Simulation summary

crystal & symmetry & case & functional & remark & result \\
\hline
a free-standing (001) film of 6 cation layers cut from polar orthorhombic (Pca21) ZrO2 & - & polar axis c, 1×2 cell, with 2 × (OH⁻ added on the positive face and H⁺ added on the negative face), doped with 1 Al for Zr and 1 F for O per 53 Å² cell, dopants in the middle layers & r2SCAN on r2SCAN+rVV10 geometries & not checked against measurements; includes a rearrangement of a face; sensitive to the arrangement of H; its sign can depend on which middle layer the dopants took & Δ[E$_{vac}$(+P face) − E$_{vac}$(−P face)] on doping -1.47 eV \\
silicon (100) surface in the 2×1 reconstruction with one fluorine atom bonded to each dimer atom & - & Si atom (in SiH2; bonded to 2 H, and to F and Si of the surface) of reacted Si2H6 (split into H4Si (with no bond to the surface) and FH2Si (with F from the slab, on Si)), coverage 0.85 per nm² & r2SCAN ΔSCF on r2SCAN+rVV10 geometries & not checked against measurements; other products may be lower & Si 2p3/2 binding energy shift relative to Si bonded to 3 H and Si in gas-phase Si$_{2}$H$_{6}$ 0.57 eV; initial-state contribution to the Si 2p3/2 core-level shift relative to Si bonded to 3 H and Si in gas-phase Si$_{2}$H$_{6}$ 2.29 eV; relaxation contribution to the Si 2p3/2 chemical shift, referenced to silicon bonded to 3 H and one Si in the free Si$_{2}$H$_{6}$ molecule -1.72 eV \\
amorphous In-Ga-Zn oxide (In:Ga:Zn = 4:2:3) & - & O atom (bonded to 3 In and 1 Zn; 3.56 Å from the defect) at an O vacancy with one H 2.7 Å away (charge -1; as H on metal; the missing O was bonded to 1 In, 1 Ga and 1 Zn; the metals nearest to the vacant site are Zn at 1.8 Å, In at 1.8 Å, In at 2.8 Å, In at 2.9 Å and Ga at 3.1 Å) & DFT-r2SCAN & such values missed their lab check; a learned potential made the glass; metals trap two of the electrons, and in HSE06 such forms are almost never as stable as charge +1 & ¹⁷O quadrupole coupling C_Q (eQV_zz/h) -2.94 MHz; EFG asymmetry parameter η 0.38 \\
OsAl & Pm-3m, no. 221 & vacancy-assisted iron migration, on Os's site, paired with a vacancy of Os & DFT-r2SCAN & this method missed its lab check; an upper bound & diffusion activation energy at constant vacancy concentration 2.78 eV \\
F-covered SiO$_{2}$(0001) (α-quartz, 9.7 F/nm²) & - & etch step (*O)SiF3 + ClF3(g) → *OClF2 + SiF4(g) (ClF3 breaking the last Si-O back bond; once the site has reacted with 1 HF), 1.44 nm² cell & HSE06-D3(BJ)//r2SCAN+rVV10 with a ωB97M-V cluster correction & r2SCAN+rVV10 missed its lab check on barriers; a higher saddle may lie on the way; a lower path may exist; the saddle covers only a later part of the step & ΔE‡ relative to the adsorbed reactants 1.85 eV; transition-state energy relative to the separated reactants 1.67 eV; effective barrier (largest energy rise from an earlier to a later state along the pathway, including desorption) 1.85 eV \\
iridium monosilicide & Pnma, no. 62 & vacancy-assisted aluminum migration, on Si's site, paired with a vacancy of Si, axes b < a < c, rich limits set by the pure elements or spontaneous vacancies, ignoring other compounds & PBEsol on r2SCAN geometries & the same calculation in r2SCAN missed its lab check; diffusion in real samples may be far faster & Q with thermal equilibrium vacancies (Ir-rich limit) 3.24 eV; Q with thermal equilibrium vacancies (Si-rich limit) 4.70 eV \\
amorphous In-Ga oxide (In:Ga = 1:5) & - & O atom (bonded to 1 In and 2 Ga; 3.84 Å from the defect) at interstitial H (charge -1; as H on metal; nearest metals Ga at 1.5 Å, Ga at 2.3 Å, Ga at 2.9 Å, Ga at 3.3 Å and In at 3.4 Å) & HSE06 on r2SCAN geometries & such values missed their lab check; a learned potential made the glass; usually not the lowest form at this charge & ¹⁷O quadrupole coupling C_Q (eQV_zz/h) 5.84 MHz \\
rutile titanium dioxide & P4$_{2}$/mnm, no. 136 & rhodium dopant on a titanium site (RhTi), charge 0, spin 1/2, about C2h symmetry, nucleus: Ti with 6 O at 1.92 to 1.99 Å, 3.58 Å from the atom with the most spin, mean of 4 alike & DFT-HSE06 & hardly checked against measurements for such a metal & isotropic part of the ⁴⁷Ti hyperfine tensor 0.66 MHz; A$_{dip}$(⁴⁷Ti) (A∥ = A$_{iso}$ + 2A_dip) -0.05 MHz \\
SiO$_{2}$/Si(001) interface (model 3) & - & Si dangling bond (backed by three Si, a centre of the Pb family) with added CH3 near the interface, 0.9 Å into the Si from interface 1 & HISS & one site in one model; the site was built around H, so may be tight; a lower structure may be missing; its depth differs with its charge; not checked against measurements & binding energy (positive if bound) relative to a free CH$_{3}$ radical, charge 0 before and after 2.98 eV; E$_{b}$(CH$_{3}$) relative to the isolated CH$_{3}$ radical, E$_{b}$ > 0 if bound, E$_{F}$ = E$_{V}$ of Si 2.90 eV; binding energy relative to an isolated CH$_{3}$ radical (positive if bound), E$_{F}$ at the middle of the Si gap 2.98 eV; E$_{b}$ relative to an isolated CH$_{3}$ radical (positive if bound), E$_{F}$ at the conduction-band minimum of Si 2.77 eV \\
hydroxyl-covered monoclinic HfO$_{2}$(001) with 7.6 bridged OH groups per nm² & - & band of the symmetric Mo-O stretch of O bonded to two Hf and Mo (one mode per cell) at the reacting site after the step O-H* + O-MoO2Cl* → (O)2MoO2* + HCl (earlier: MoO2Cl2 binds at O-H and loses Cl as HCl), 1.1 nm² cell & DFT-PBEsol & not checked against measurements; the product may have lower forms; rough, from few k-points & absolute IR intensity A per cell (E ∥ surface, both directions summed) 450 km/mol \\
amorphous Si3N4 with 4.3 NH2 and 4.3 NH per nm² & - & etch step (*N)3Si(NH2) + HF(g) + HF(g) → (*N)3SiF + HF(g) + NH3(g) (HF replacing NH2, with a second HF as the proton's relay), at a site where one Si atom starts bonded to N at 1.73, N at 1.73, N at 1.79, N at 1.79 Å, 1.16 nm² cell & r2SCAN+rVV10 & its edge-sharing tetrahedra may be unusually reactive; one patch of a glass that a learned potential made; one site of one small amorphous model; the surface is metastable, as it has a lower form & ZPE correction to the reaction energy (separated reactants → separated products) 0.03 eV \\
non-crystalline In-Ga oxide of metal composition In:Ga = 2:1 & - & In atom (neighbours O at 2.04, 2.06, 2.09, 2.17 and 2.54 Å; nearest metal Ga at 3.10 Å; 2.18 Å from the defect) at an O vacancy (charge +2; the missing O was bonded to 4 In; nearest metals In at 2.1 Å, In at 2.2 Å, In at 2.4 Å, In at 2.7 Å and In at 3.2 Å) & DFT-r2SCAN & not checked against measurements; a learned potential made the glass; without the cell's charged background, about 0.2 eV higher per unit of positive charge; with the core hole its sign may differ & In 1s BE shift (initial state only) vs. mean In BE of the defect-free film 0.42 eV; initial-state contribution to the In 1s binding energy shift, referenced to the same atom with no defect present 0.51 eV \\
amorphous In-Zn oxide (In:Zn = 1:3) & - & O atom (of a hydroxyl; neighbours Zn at 1.97 Å (which has 5 O), Zn at 2.00 Å (4 O), Zn at 2.02 Å (4 O); H at 1.000 Å; 1.0 Å from the defect) at interstitial H (charge -1; as a hydroxyl; nearest metals Zn at 2.2 Å, Zn at 2.4 Å, Zn at 2.5 Å, Zn at 2.5 Å and Zn at 2.6 Å) & LAK on r2SCAN geometries & such values missed their lab check; a learned potential made the glass; it may ionize in a larger cell; metals trap two of the electrons, and in HSE06 such forms are almost never as stable as charge +1 & ¹⁷O quadrupole coupling C_Q (eQV_zz/h) -4.51 MHz; EFG asymmetry parameter η 0.10 \\
non-crystalline In-Zn oxide of metal composition In:Zn = 1:5 & - & Zn atom (bonded to 3 O and 1 H; to 4 O without the defect; 1.81 Å from the defect) at an O vacancy holding one H (charge -1; as H on metal; the missing O was bonded to 2 In and 2 Zn; nearest metals Zn at 1.8 Å, Zn at 2.0 Å, In at 2.3 Å, In at 2.7 Å and Zn at 3.4 Å) & HSE06 on r2SCAN geometries & such values missed their lab check; a learned potential made the glass; it may ionize in a larger cell; metals trap two of the electrons, and in HSE06 such forms are almost never as stable as charge +1 & ⁶⁷Zn quadrupolar coupling constant C_Q 23.7 MHz \\
rutile germanium dioxide & - & argon interstitial (Ar$_{i}$), in the lowest form on its migration path & DFT-HSE06 & not checked against measurements & lowest principal value of the force dipole tensor at defect charge q = 0 (positive when it dilates the crystal) 16.4 eV; second-largest principal component of the elastic dipole tensor for charge state 0 (positive if the defect expands the lattice) 38.3 eV; elastic dipole tensor, max. principal value (q = 0, > 0 for expansion) 38.3 eV \\
Ga3AlP4 & P-43m & Co on Al's site, an ordered alloy & DD-RSH-CAM & this method missed its lab check & max. stable charge state q 0.00 e; minimum stable charge state -1 e \\
the first transition state in the aqueous cleavage of the Si-C bond of SiF3-CH2SiH3 (a cluster model of SiC or SiCO) by F⁻ with NH4⁺ & - & 3 further explicit waters, etchant at 1 mol/L, its parts already together, associative path; at this point: Si-F forms and Si-O forms & B3LYP-D4/C-PCM & - & Si–C distance to the leaving group 1.855 Å; imaginary frequency magnitude 84 1/cm \\
interstitial H in amorphous In-Ga-Zn oxide (In:Ga:Zn = 1:2:1) & - & 171-atom sample no. 1 & r2SCAN + transition-state theory & a learned potential made the glass; the activation energy is too high, to judge by measurements & log D$_{0}$ (base 10, D$_{0}$ in cm²/s) from the Arrhenius relation D = D$_{0}$ exp(-E$_{a}$/kT), q = +1, 100 to 400 °C -1.1 \\
Ag(111) surface, no adsorbates or surface termination groups & - & reaction N2H4 → NHNH2* + H* (dissociative adsorption), 1.15 nm² cell & RPBE//r2SCAN+rVV10 & r2SCAN+rVV10 missed its lab check on barriers & forward reaction barrier from the adsorbed state 1.79 eV; transition-state energy relative to the separated reactants 1.76 eV; reverse activation energy 0.14 eV \\
wurtzite AlN with Sr on 25% of the cation sites and Ge on 25% of the cation sites & - & stress-free, one quasi-random Al24Sr12Ge12N48 cell & r2SCAN+rVV10 & not checked against measurements & lattice constant a 3.341 Å; c lattice parameter 5.255 Å \\
the reactant complex of the gas-phase ligand exchange TiH3F + BH3 → TiH4 + BH2F & - & singlet & PBE0-D3(BJ)//ωB97X-D3(BJ) & not checked against measurements & H(298 K) − ΣH(free reactants, 298 K) -248.6 kJ mol⁻¹ \\
orthorhombic (Pca2_1) Hf$_{0.5}$Zr$_{0.5}$O$_{2}$(111) ferroelectric capacitor with Ru(0001) electrodes at zero bias & - & 6 cation planes thick, ordered alloy, hcp Ru strained to fit the film, abrupt single-domain model, polarization counted from cubic fluorite, with Zr in place of all the outermost cations at its top interface & TASK on r2SCAN+rVV10 geometries & not checked against measurements; such voltages were far off in lab checks, mostly with the wrong sign & top-minus-bottom electron barrier asymmetry at D = 0, expressed as a voltage 0.03 V \\
a-InGaZnO$_{4}$ (cooling rate 3 K/ps) & - & O atom (of a hydroxyl; neighbours Ga at 1.85 Å (which has 4 O), Ga at 2.14 Å (5 O); H at 0.992 Å; 0.99 Å from the defect) at interstitial H (charge +1; as a hydroxyl; nearest metals Ga at 2.3 Å, Ga at 2.6 Å, In at 2.8 Å, In at 3.1 Å and In at 3.1 Å), 1 eV broadening, energy scale calibrated to ZnO's measured peak & r2SCAN with half a core hole & such values missed their lab check; a learned potential made the glass & X-ray absorption onset E$_{onset}$ at the O K edge (0.25 Mb criterion) 533.47 eV; center of gravity of the O K-edge absorption from 528 to 548 eV 540.34 eV; O K-edge NEXAFS peak position (1st of 2) 535.1 eV; O K-edge absorption peak energy (2nd of 2 peaks) 540.7 eV \\
thermal TaSi$_{2}$ ALD with the tantalum precursor Ta((CH$_{3}$)$_{3}$CN)(N(CH$_{3}$)$_{2}$)3 pulsed before the co-reactant SiH$_{2}$Cl$_{2}$ on silicon-terminated TaSi$_{2}$(10-12) & - & doses: 10 Pa for 2 s then 100 Pa for 10 s, with 5 s purges & a mean-field microkinetic model on rev-vdW-DF2 (worse than guessing on published processes) & this model missed its lab check; growth from the precursor alone may be false; the model has no sink for the precursor's carbon, so any that stays limits growth; some by-products' volatility is assumed; saturation is unsure, as dense layers rebuild the surface; no growth of TaSi2, with solid Si3N4 favoured; that may be false, as this functional puts deposition too far uphill & net Si deposition per ALD cycle at 400 °C 0.052 atoms/nm²; net Ta deposition per ALD cycle at 400 °C 0.027 atoms/nm² \\